According to DFT (r2SCAN), tetragonal La2Rh2Sn (P4/mbm, no. 127) has a spectral width of the hyperbolic region of 0.00 eV, a chroma C* of 3, a L* colour parameter of 76, an a* value of 2, a CIELAB b* of -1 and a minimum ħω_p over polarizations of 3.34 eV.
At the r2SCAN+rVV10 level, MgCd3S4 (I-42m) shows a volumetric mass density of 4.17 g/cm³, a formation energy ΔE_cp relative to the most competing phases of 16 meV atom⁻¹ and a cohesive energy (E_coh) of 3.26 eV per atom.
At the DFT (r2SCAN) level, rhombohedral Sc2SbTe (R-3m, no. 166) shows a cell volume per atom of 25.5 Å³/atom.
At the r2SCAN+U+rVV10 level, CaCu2O4 (I41/a) shows a calculated smallest valence-to-conduction band separation at the same k-point of 1.09 eV.